single Co adatom at a close-packed step on the Rh(100) surface | transition-state theory on r²SCAN+rVV10 with PBEsol's prefactor (remark: this method missed its lab check on barriers; the program warned about an electronic state; the slab's magnetism may be an artefact; the prefactor is assumed, and may be tenfold off) | exchange-mediated step-descent rate per path, 25 °C: 6.2e-06 s⁻¹ | exchange-mediated step-descent rate per path, 100 °C: 0.023 s⁻¹ | exchange-mediated step-descent rate per path, 250 °C: 260 s⁻¹ | exchange-mediated step-descent rate per path, 400 °C: 47000 s⁻¹